r²SCAN gives B trapped at a vacancy of N in ZrN (space group Fm-3m) (B next to 6 Zr) (remark: not checked against measurements) a binding energy of interstitial B to the vacancy (positive if they attract, without zero-point energy) of 4.72 eV and a binding energy of interstitial B to the vacancy (positive if they attract, with zero-point energy) of 4.73 eV.
RPBE on rescaled r2SCAN geometries gives the V_Ta–B complex in NTa (space group P-62m) (minimum-energy V_Ta site, B neighbors: 2 N) (remark: not checked against measurements; includes the vacancy's move to another kind of site) a binding energy of interstitial B to the vacancy (positive if they attract, without zero-point energy) of 1.85 eV and a binding energy of interstitial B to the vacancy (positive if they attract, with zero-point energy from r2SCAN) of 1.87 eV.
PBEsol on rescaled r2SCAN geometries gives B trapped at a vacancy of C in ZrC (space group Fm-3m) (B next to 6 Zr) (remark: not checked against measurements) a binding energy of interstitial B to the vacancy (positive if they attract, without zero-point energy) of 2.29 eV and a binding energy of interstitial B to the vacancy (positive if they attract, with zero-point energy from r2SCAN) of 2.31 eV.
r2SCAN+rVV10 on rescaled r2SCAN geometries predicts that the V_Ti–B complex in NTi$_{2}$ (space group P4$_{2}$/mnm) (nearest neighbors of B: 1 N) (remark: not checked against measurements) has a binding energy of interstitial B to the vacancy (positive if they attract, without zero-point energy) of 0.27 eV and a binding energy of interstitial B to the vacancy (positive if they attract, with zero-point energy from r2SCAN) of 0.29 eV.
r²SCAN predicts that B trapped at a vacancy of Pt in PtAl2 (space group Fm-3m) (B next to 8 Al) (remark: not checked against measurements; the lowest interstitial has a host atom off its site, which may take a high barrier to reach; in the undisturbed crystal it would dissolve less, bind to vacancies much more strongly and perhaps move faster) has a binding energy of interstitial B to the vacancy (positive if they attract, without zero-point energy) of 2.61 eV and a binding energy of interstitial B to the vacancy (positive if they attract, with zero-point energy) of 2.61 eV.
r²SCAN gives the V_Si–B complex in Pd$_{2}$Si (space group P-62m) (minimum-energy V_Si site, B neighbors: 9 Pd) (remark: not checked against measurements; includes the vacancy's move to another kind of site) a binding energy of interstitial B to the vacancy (positive if they attract, without zero-point energy) of 1.54 eV and a binding energy of interstitial B to the vacancy (positive if they attract, with zero-point energy) of 1.57 eV.
r²SCAN gives the V_Al–B complex in AlMo$_{3}$ (space group Pm-3n) (nearest neighbors of B: 12 Mo) (remark: not checked against measurements) a binding energy of interstitial B to the vacancy (positive if they attract, without zero-point energy) of 4.42 eV and a binding energy of interstitial B to the vacancy (positive if they attract, with zero-point energy) of 4.50 eV.
RPBE on rescaled r2SCAN geometries gives the V_Al–B complex in AlSc (space group Pm-3m) (boron with 8 Sc and 6 Al in its coordination shell) (remark: not checked against measurements) a binding energy of interstitial B to the vacancy (positive if they attract, without zero-point energy) of 0.45 eV and a binding energy of interstitial B to the vacancy (positive if they attract, with zero-point energy from r2SCAN) of 0.52 eV.